Sn₂GeSi (P3m1), under biaxial strain of +1.5% in the (112̄0) plane, other dimensions fixed by PBEsol -> N(E) within ~0.2 eV of EF 0.270 states/eV per atom, average vF 4.537 10⁵ m/s, energy relative to the unstrained structure 4.733 meV atom⁻¹, mean in-plane normal stress in the tension-positive convention 1.788 GPa
HfTaNbC₃ (Imm2) by PBEsol -> N(E) within ~0.2 eV of EF 0.294 states/eV per atom, isotropic shear modulus μ (Hill approximation) 219.4 GPa, Young's modulus E in the Hill approximation 530.8 GPa, VRH Poisson's ratio 0.210, polycrystalline longitudinal elastic wave velocity vl 7.080 km s⁻¹, polycrystalline shear wave velocity 4.290 km s⁻¹
P₂O₂S (P3̄m1) by vdW-DF-cx -> N(E) within ~0.2 eV of EF 0.194 states/eV per atom
FePtNi (I4mm) by MS1 -> N(E) within ~0.2 eV of EF 0.605 states/eV per atom, average vF 5.157 10⁵ m/s, spin polarization P close to the Fermi level -41.90 %, largest on-site spin moment 3.053 μB
P₂Te₅ (C2/m) by rVV10 -> N(E) within ~0.2 eV of EF 0.123 states/eV per atom, isotropic shear modulus μ (Hill approximation) 14.69 GPa, Young's modulus E in the Hill approximation 37.20 GPa, VRH Poisson's ratio 0.267
C15 LaCo₂ by PBEsol -> N(E) within ~0.2 eV of EF 1.243 states/eV per atom, spin polarization P close to the Fermi level -36.64 %, largest on-site spin moment 0.285 μB
MoGaSb (I4mm) by HSE06 -> N(E) within ~0.2 eV of EF 0.065 states/eV per atom
PdPtAuCu2 (Cm), at 10 GPa by r2SCAN+SOC -> N(E) within ~0.2 eV of EF 0.414 states/eV per atom
VIn₂F₄ (I4/mmm) by r2SCAN -> N(E) within ~0.2 eV of EF 0.548 states/eV per atom, spin polarization P close to the Fermi level 58.33 %, elastic tensor component C11 1.13 GPa, elastic tensor component C12 -29.81 GPa, elastic tensor component C13 23.39 GPa, elastic tensor component C33 63.95 GPa
ScTa₅ (P6̄2m) by HSE06 -> N(E) within ~0.2 eV of EF 0.727 states/eV per atom
TiWN2 (Pmmn) by r2SCAN+rVV10 -> N(E) within ~0.2 eV of EF 0.159 states/eV per atom
Hf2Al (P-62m) by r2SCAN -> N(E) within ~0.2 eV of EF 0.517 states/eV per atom